First-principles data

Calculations on the reaction Al(CH3CH(CH2)CH3)2(Cp)* → Al(CH3CH(CH2)CH3)2* + (Cp)* on Al/Co-terminated CoAl(110) with RPBE//rev-vdW-DF2 (remark: the barrier may be too low, as DFT didn't follow the whole path) yield an intrinsic activation energy of the surface step, from the adsorbed reactant of 0.07 eV and a transition-state energy relative to the gas-phase reactant of -0.32 eV.
With harmonic transition-state theory on rev-vdW-DF2, we obtain for the reaction Rh(CH3C(O)CHC(CH2)O)* → Rh* + CH3C(O)CHC(CH2)O* on Si-terminated MnP-type RhSi(011) (axes b < a < c) (remark: this method missed its lab check on barriers) a 200 °C forward rate constant, log10(k/s⁻¹) of 1.9, a 300 °C forward rate constant, log10(k/s⁻¹) of 3.8, a 400 °C forward rate constant, log10(k/s⁻¹) of 5.2 and a log10 of the reverse rate constant in s⁻¹ at 300 °C, per site at unit coverages of 3.7.
With ωB97M-V//ωB97X-D3(BJ), we obtain for the gas-phase DI channel e⁻ + MoCl2Br3 → 2e⁻ + MoCl2Br2⁺ + Br (remark: not checked against measurements) a minimum energy thermochemically required for the reaction at 0 K of 9.76 eV.
With PBE0-D3(BJ)/SMD//B3LYP-D4, we obtain for the aqueous cleavage of the Si-Si bond of SiH-Si across the dimer of a nine-atom cage cut from Si(100) and capped with H (a cluster model of silicon) by F⁻ (3 added explicit waters, c(etchant) = 1 mol/L, along the associative path) (remark: this method missed its lab check) a free energy of the product complex with respect to the isolated reactants at 25 °C of 4.5 kJ mol⁻¹.
With HSE06 on r²SCAN geometries, we obtain for an O atom (bonded to 1 In, 1 Ga and 1 Zn; 2.87 Å from the defect) at an O vacancy (charge 0; the missing O was bonded to 2 In, 1 Ga and 1 Zn; nearest metals Ga at 1.4 Å, In at 2.0 Å, Zn at 2.5 Å, In at 2.7 Å and Zn at 3.2 Å) in amorphous InGaZnO4 (remark: such values missed their lab check; a learned potential made the glass) a C_Q(¹⁷O) of 5.34 MHz.
Calculations on O_{i} migration in gold (Fm-3m) (path: the lowest for long-range travel) with RPBE (remark: the same calculation in PBEsol missed its lab check) yield a migration volume (positive if pressure raises the barrier) of -0.7 Å3, a minimum ∂Em/∂ε_biax over orientations, (111) plane, tensile strain positive of -9 meV/%, a strain derivative of the migration barrier for biaxial strain in the (111) plane (tensile positive), maximum over orientations of 7 meV/% and a strain coefficient of the migration energy under uniaxial tension along [100] of 0 meV/%.
With optB88-vdW//rev-vdW-DF2, we obtain for the net deposition reaction Ni(PF3)4 (g) + 2 SiH4 (g) -> NiSi2 (s) + 4 PF3 (g) + 4 H2 (g) (remark: this method missed its lab check, putting depositions too far uphill) a ΔEel for the reaction of 0.78 eV, a free energy change of the reaction at 200 °C, 1 bar of each gas of -2.77 eV, a free energy change of the reaction at 300 °C, 1 bar of each gas of -3.43 eV and a free energy change of the reaction at 400 °C, 1 bar of each gas of -4.09 eV.
Calculations on polar orthorhombic HfO2 (space group Pca2_1) with 12.5% of the cations replaced by In and 12.5% by Ta (0 GPa, one Hf24In4Ta4O64 quasirandom supercell, spatially uniform +P to −P switching, tetragonal pathway) with r²SCAN+rVV10 (remark: the tetragonal structure is no minimum here, so the path may pass by others) yield a saddle-point volume per cation site of 33.27 Å3 and a calculated bandgap energy (at the transition state) of 4.19 eV.